At the r2SCAN with HSE06 band edges level, the Vac_In defect in indium aluminum phosphide (InAlP2) (space group No. 115) shows a (-3/-2) charge transition level above the VBM of 1.48 eV and a (-3/-2) charge transition level below the CBM of 0.79 eV.

According to HSE06, Pd on Cu's site in CuPdSbS3 (space group P212121) has a (0/+1) charge transition level above the VBM of 0.16 eV, a (0/+1) charge transition level below the CBM of 1.18 eV, a (-1/0) charge transition level above the VBM of 0.82 eV and a (-1/0) charge transition level below the CBM of 0.52 eV.